* WSTe (R3m), -1.5% biaxial strain in the (0001) plane: DD-RSH-CAM theoretical energy gap 1.09 eV
* orthorhombic Gd2Co2Si5Ge (Amm2): hybrid DFT (HSE06) theoretical energy gap 0.00 eV